| Compound | Symmetry | System | Theory | Remark | Result |
|---|---|---|---|---|---|
| BaSr2Pd | Cmcm | Hf substituting for Sr, 1 in 12 | r²SCAN+SOC | doubtful: it includes the strain energy of another functional's geometry | ΔE<sub>sub</sub> 1.45 eV |
| NiCuTe | F-43m, #216 | point defect V<sub>Te</sub> (q = 0), cell size N<sub>atoms</sub> = 24 | BEEF-vdW | - | density of states within about 0.4 eV of the Fermi energy 0.551 states/eV per atom |
| arsenopyrite-type RhSb<sub>2</sub> | - | (001) surface plane, 6.0 Å slab | r²SCAN | - | surface energy γ 0.72 J m-2 |
| MgTaRh2 | I4/mmm | (100) surface, 8.4 Å film | HISS | - | calculated energy gap 0.00 eV |
| SrLa3Mg2 | P4/mmm | - | r²SCAN | - | density of states within about 0.4 eV of the Fermi energy 1.135 states/eV per atom |
| wurtz-kesterite Cu<sub>2</sub>ZnSiS<sub>4</sub> | - | point defect Cd<sub>Cu</sub> (site 2 of 2), 1 out of 8 | PET-MAD-S 1.6+D3(BJ) (machine-learned potential) | - | ΔE<sub>sub</sub> 0.22 eV |
| MoNi<sub>5</sub> | F-43m, #216 | point defect Ti<sub>Mo</sub>, 1 out of 4 | DFT-LDA | doubtful: it includes the strain energy of another functional's geometry | ΔE<sub>sub</sub> -1.70 eV |
| TiTa<sub>5</sub>NiPt | Pmm2, #25 | - | DFT-LDA | - | density of states within about 0.4 eV of the Fermi energy 0.749 states/eV per atom |
| TaSn2Se6 | C2/m | sheet, 2 layers | HSE06+D3(BJ) | - | calculated energy gap 0.00 eV |
| SrHN | Cmcm, #63 | (110) surface plane, 12.0 Å slab | HSE | - | ionization potential (IP) 3.42 eV |
| cubic spinel Zn<sub>2</sub>GeO<sub>4</sub> | - | - | HSE | - | electron effective mass 0.26 mₑ |
| YMoO<sub>3</sub> | Pnma, #62 | (100) surface plane, 11.8 Å slab | PBEsol+DMFT | not the ground state | largest long-lived d-shell local moment in the paramagnetic state 2.642 μB; maximum short-time (τ = 0) d-shell moment 2.844 μB |
| Y4Se3O2 | C2/m | Te substituting for Se (6-fold site), 1 in 9 | r²SCAN | - | density of states within about 0.4 eV of the Fermi energy 0.323 states/eV per atom |
| SiAs | - | 2D sheet | r²SCAN+D4 | - | ionization potential (IP) 5.70 eV |
| CoPt<sub>2</sub>Ni<sub>3</sub> | Cm, #8 | (010) surface plane, 3.9 Å slab | HSE | doubtful: it includes the strain energy of another functional's geometry | surface energy γ 1.92 J m-2 |
| In<sub>5</sub>GaSe<sub>6</sub> | P3m1, #156 | - | r²SCAN+D3(BJ) | - | lattice parameter along the a axis 3.976 Å; unit-cell parameter c 25.13 Å |
| BaSrPdAg | F-43m | (110) surface, 13.5 Å film | MS1 | doubtful: it includes the strain energy of another functional's geometry | surface energy γ 0.43 J m-2 |
| Pd<sub>3</sub>Ni<sub>7</sub> | P-6m2, #187 | point defect Fe<sub>Ni</sub> (site 2 of 4), x_Fe = 14.3% | r²SCAN | - | density of states within about 0.4 eV of the Fermi energy 1.205 states/eV per atom; spin polarization near the Fermi level -61.81 %; total magnetic moment per cell 8.232 μB; maximum local spin moment 2.990 μB |
| Si<sub>2</sub>Te | - | 2D sheet | PBEsol+D3 | - | vacuum work function 3.81 eV |
| Cu<sub>2</sub>CdGeSTe<sub>3</sub> | Cm, #8 | point defect Br<sub>Te</sub> (site 1 of 2), 1 out of 12 | r²SCAN+SOC | doubtful: it includes the strain energy of another functional's geometry | ΔE<sub>sub</sub> 0.03 eV |
| Y3Pd4Ga4 | C2/m | Cd substituting for Ga, 1 in 12 | r²SCAN | - | ΔE<sub>sub</sub> 0.84 eV |
| AgCu<sub>2</sub> | I4/mmm, #139 | point defect V<sub>Ag</sub> (q = 0), cell size N<sub>atoms</sub> = 27 | r²SCAN | - | avg. 1NN radial relaxation around the defect (+ outward, − inward) -0.047 Å; greatest distance moved by any host atom 0.126 Å |
| RhMnSe<sub>4</sub> | P2/m, #10 | 2D sheet, 1 ML | MS0 | - | magnetic moment 0.46 μB per atom |
| CaScAuSe3 | P21/m | In substituting for Ca, 1 in 4 | r²SCAN | - | ΔE<sub>sub</sub> 3.64 eV |
| La<sub>3</sub>Rh<sub>2</sub>In<sub>3</sub> | P-62m, #189 | (10-10) surface plane, 19.8 Å slab | GGA-PBEsol | - | density of states within about 0.2 eV of the Fermi energy 0.678 states/eV per atom |
| Y<sub>4</sub>SbBi<sub>3</sub> | P2/c, #13 | point defect V<sub>Y</sub> (q = 0) (next to 4 Bi and 2 Sb), 32-site supercell, all Δμ = 0 relative to the elemental phases | GGA-PBEsol | - | energy of formation 4.22 eV |
| KAlS<sub>2</sub> | C2/c, #15 | - | GGA-PBEsol | - | heat of formation -1.29 eV/atom |
| ordered Sn<sub>0.4</sub>Ge<sub>0.6</sub>Se<sub>0.2</sub>Te<sub>0.8</sub> | Imm2, #44 | (100) surface plane, 6.3 Å slab | HSE | - | ionization potential (IP) 4.68 eV |
| Y<sub>10</sub>Sn<sub>3</sub>As<sub>3</sub> | P-62m, #189 | point defect V<sub>Sn</sub> (q = 0), 32-site supercell, all Δμ = 0 relative to the elemental phases | PET-MAD-S 1.6 (machine-learned potential) | - | energy of formation 3.01 eV |
| Ba<sub>2</sub>MgS<sub>2</sub>I<sub>2</sub> | I4/mmm, #139 | (100) surface plane, 7.4 Å slab | TM | - | calculated smallest valence-to-conduction band gap at the same k-point 2.088 eV |
| HfTi<sub>2</sub>C<sub>2</sub>N | P3m1, #156 | (11-20) surface plane, 9.3 Å slab | GGA-PBEsol | - | calculated energy gap 0.00 eV |
| Hf<sub>4</sub>FeSi | P4/mcc, #124 | (101) surface plane, 8.2 Å slab | r²SCAN | - | surface energy γ 2.09 J m-2 |